RbBS3 [P2_1/c], at 600 K by r²SCAN -> median free path (heat carriers) 2.1 nm, median speed (heat carriers) 1.9 km/s, median lifetime (heat carriers) 1.1 ps